Simulation summary

Task: estimate the rev-vdW-DF2 result for Br_Mo in Mo$_3$Si(110) (Si-terminated, site depth 0.6 Å) (bromine relaxes away from the ideal site) (remark: metastable, as the impurity lies lower away from the site).
Answer: Br z-coordinate relative to the top atoms of the clean slab (positive towards vacuum) 0.74 Å, off-site displacement of Br 2.03 Å, shortest d(Br–Mo) 2.78 Å, shortest d(Br–Si) 2.79 Å, QTAIM charge of Br -0.44 e and maximum relaxation distance of any host atom 0.14 Å

Task: estimate the rev-vdW-DF2 result for substitutional Br at the Al site 2.7 Å below the Al-terminated γ-TiAl(110) surface (indices given with respect to the four-atom unit cell).
Answer: Br z-coordinate relative to the top atoms of the clean slab (positive towards vacuum) -2.75 Å, off-site displacement of Br 0.37 Å, shortest d(Br–Ti) 2.66 Å, shortest d(Br–Al) 2.87 Å, QTAIM charge of Br -0.98 e and maximum relaxation distance of any host atom 0.14 Å

Q: What does rev-vdW-DF2 give for Br in place of one Si atom 4.4 Å below the Si-terminated C54-TiSi2(111) surface (axes a < b < c) (remark: the clean surface is partly reconstructed)?
A: The Br z-coordinate relative to the top atoms of the clean slab (positive towards vacuum) is -4.35 Å, the off-site displacement of Br is 0.06 Å, the shortest d(Br–Ti) is 2.56 Å, the shortest d(Br–Si) is 2.73 Å, the QTAIM charge of Br is -0.72 e and the maximum relaxation distance of any host atom is 0.35 Å.

Task: estimate the rev-vdW-DF2 result for substitutional Br on one Si site 3.1 Å below the Si-terminated PtSi(011) surface (indices refer to a cell with b < a < c).
Answer: Br z-coordinate relative to the top atoms of the clean slab (positive towards vacuum) -2.94 Å, off-site displacement of Br 0.28 Å, shortest d(Br–Pt) 2.61 Å, shortest d(Br–Si) 3.12 Å, QTAIM charge of Br -0.16 e and maximum relaxation distance of any host atom 0.64 Å